[r2SCAN on HSE06 geometries] monoclinic HfO2 (P2_1/c), nearest-neighbor Ta_Hf–Sr_Hf pair, charge 0, spin 1/2, about C1 symmetry, nucleus: Hf with 7 O at 2.02 to 2.46 Å, 2.03 Å from the atom with the most spin: Voronoi atomic spin population ρ = -0.014 electrons
[r2SCAN+rVV10//rev-vdW-DF2] the reaction Rh(MeCp)(chd)* → Rh(chd)* + (MeCp)* on Rh(211) precovered with 1.7 (MeCp) per nm², 1.78 nm² cell, chd: 1,3-cyclohexadiene (remark: the same calculation in rev-vdW-DF2 missed its lab check on clean surfaces' barriers; an adsorbed state may be short-lived; the layer has a lower arrangement that the search missed; the barrier may be far too high, as the top wasn't joined to the reactant; no saddle, as the path falls straight to the products; the slab's lower magnetic state isn't used): activation energy along the proposed path, from the adsorbed reactant = 0.28 eV